Calculated properties

Crystal	System	Theory	Remark	Thermochemical threshold Eth(0 K) [eV]
gas-phase dissociative ionization e⁻ + TaCpCl4 → TaCl4 + Cp⁺ + 2 e⁻	-	r2SCAN-D4//ωB97X-D3(BJ)	not checked against measurements	10.93
gas-phase ion-pair formation e⁻ + V(NMe2)3 → V(NMe2)2⁺ + NMe2⁻ + e⁻	-	ωB97M-V//ωB97X-D3(BJ)	not checked against measurements	8.66
the gas-phase dissociative ionization e⁻ + CoCl(tmeda) → Co(tmeda) + Cl⁺ + 2 e⁻	tmeda: tetramethylethylenediamine	B2GP-PLYP-D3(BJ)//ωB97X-D3(BJ)	not checked against measurements; a ground state's spin is unsure; an electronic state is unsure	18.49
the gas-phase dissociative ionization e⁻ + AcOtBu → (CH3)3COC(O)CH2⁺ (rearranged) + H + 2 e⁻	parent molecule: tert-butyl acetate	r2SCAN-D4//ωB97X-D3(BJ)	-	11.91
gas-phase dissociative electron attachment e⁻ + Si(iBu)Cl3 → SiCl3 + iBu⁻	-	PBE0-D3(BJ)//ωB97X-D3(BJ)	not checked against measurements	3.80
gas-phase ion-pair formation e⁻ + SiMe2(SiMe3) → SiMe(SiMe3)⁺ + CH3⁻ + e⁻	-	r2SCAN-D4//ωB97X-D3(BJ)	not checked against measurements	9.92
gas-phase dissociative ionization e⁻ + SeMe(SMe) → SeMe⁺ + SMe + 2 e⁻	-	PBE0-D3(BJ)//ωB97X-D3(BJ)	not checked against measurements	11.20
gas-phase dissociative ionization e⁻ + SnMe2(iPr) → SnMe2⁺ + iPr + 2 e⁻	-	B2GP-PLYP-D3(BJ)//ωB97X-D3(BJ)	not checked against measurements	8.97
dissociative (e,2e) reaction of gas-phase BF(OH)2 leading to neutral B(OH)2 and the F⁺ ion	-	B2GP-PLYP-D3(BJ)//ωB97X-D3(BJ)	not checked against measurements	24.54
neutral loss of NH2 on electron ionization of gaseous MoCl2(NH2) (products: MoCl2⁺ + NH2 + 2 e⁻)	-	PBE0-D3(BJ)//ωB97X-D3(BJ)	not checked against measurements	12.24
gas-phase ion-pair formation e⁻ + Ru(CO)3(PMe3) → Ru(CO)3⁻ + PMe3⁺ + e⁻	-	B2GP-PLYP-D3(BJ)//ωB97X-D3(BJ)	not checked against measurements	8.12
the gas-phase dissociative ionization e⁻ + TiCl3(NSi2H6) → TiCl3 + NSi2H6⁺ (rearranged) + 2 e⁻	-	ωB97M-V//ωB97X-D3(BJ)	not checked against measurements	9.29
gas-phase dissociative ionization e⁻ + Al(vinyl)Cl2 → AlCl2⁺ + C2H3 + 2 e⁻	-	r2SCAN-D4//ωB97X-D3(BJ)	not checked against measurements	11.58
gas-phase dissociative electron attachment e⁻ + Si(OH)2(OEt) → Si(OH)(OEt) + OH⁻	-	r2SCAN-D4//ωB97X-D3(BJ)	not checked against measurements	1.96
gas-phase ion-pair dissociation e⁻ + AsOCl3 → AsCl3⁺ + O⁻ + e⁻	-	PBE0-D3(BJ)//ωB97X-D3(BJ)	not checked against measurements	11.76
gas-phase ion-pair formation e⁻ + GaH3(NCMe) → GaH3⁻ + MeCN⁺ + e⁻	NCMe: acetonitrile	CCSD(T)//ωB97X-D3(BJ)	not checked against measurements	12.43
gas-phase ion-pair formation e⁻ + SiMe3(NEt2) → SiMe3⁻ + NEt2⁺ (rearranged) + e⁻	-	CCSD(T)//ωB97X-D3(BJ)	not checked against measurements	8.30
gas-phase ion-pair formation e⁻ + Mo(NtBu)2Br2 → Mo(NtBu)Br2⁻ + NtBu⁺ (rearranged) + e⁻	-	PBE0-D3(BJ)//ωB97X-D3(BJ)	not checked against measurements; the double hybrid and the other functionals disagree; a ground state's spin is unsure	8.64
gas-phase ion-pair formation e⁻ + LaCl3(SMe2) → LaCl3⁻ + Me2S⁺ + e⁻	-	PBE0-D3(BJ)//ωB97X-D3(BJ)	not checked against measurements	8.09
formation of BCl2⁻ and neutral BCl2 by electron attachment to gas-phase B2Cl4	parent molecule: diboron tetrachloride	B2GP-PLYP-D3(BJ)//ωB97X-D3(BJ)	not checked against measurements	3.04
gas-phase electron-impact dissociative ionization e + YCl3(CO) → YCl2(CO)⁺ + Cl + 2e	-	r2SCAN-D4//ωB97X-D3(BJ)	not checked against measurements	11.56
neutral loss of NH2 on electron ionization of gaseous ScH2(NH2) (products: ScH2⁺ + NH2 + 2 e⁻)	-	B2GP-PLYP-D3(BJ)//ωB97X-D3(BJ)	not checked against measurements; a ground state's spin is unsure	11.16
electron-attachment-induced fragmentation of vapor-phase WCl6 into WCl5⁻ and neutral Cl	-	CCSD(T)//ωB97X-D3(BJ)	not checked against measurements; a large triples correction	-1.39
the gas-phase dissociative ionization e⁻ + Te(iPr)F → TeF + iPr⁺ + 2 e⁻	-	B2GP-PLYP-D3(BJ)//ωB97X-D3(BJ)	not checked against measurements	9.47
the gas-phase dissociative electron attachment e⁻ + NOI → NO⁻ + I	-	ωB97M-V//ωB97X-D3(BJ)	not checked against measurements	0.31
dissociative (e,2e) reaction of gas-phase SiOCl2 leading to neutral SiCl2 and the O⁺ ion	-	B2GP-PLYP-D3(BJ)//ωB97X-D3(BJ)	not checked against measurements	19.12
electron-attachment-induced fragmentation of vapor-phase SeF4 into SeF3⁻ and neutral F	-	PBE0-D3(BJ)//ωB97X-D3(BJ)	not checked against measurements	0.69
gas-phase dissociative electron attachment e⁻ + Hdmamp → (CH3)2NCHC(CH3)2OH⁻ + H	parent molecule: 1-dimethylamino-2-methyl-2-propanol	B2GP-PLYP-D3(BJ)//ωB97X-D3(BJ)	not checked against measurements	3.67
gas-phase electron-impact dissociative ionization e + GaCl3(C2H4) → GaCl2(C2H4)⁺ + Cl + 2e	-	CCSD(T)//ωB97X-D3(BJ)	not checked against measurements	11.26
gas-phase dissociative ionization e⁻ + InMe(vinyl) → InMe + C2H3⁺ + 2 e⁻	-	CCSD(T)//ωB97X-D3(BJ)	not checked against measurements	10.02
the gas-phase dissociative ionization e⁻ + BBr3(OMe2) → BBr3 + Me2O⁺ + 2 e⁻	-	ωB97M-V//ωB97X-D3(BJ)	not checked against measurements	10.34
the gas-phase ion-pair formation e⁻ + TiH3(SH) → TiH3⁺ (rearranged) + SH⁻ + e⁻	-	PBE0-D3(BJ)//ωB97X-D3(BJ)	not checked against measurements	8.05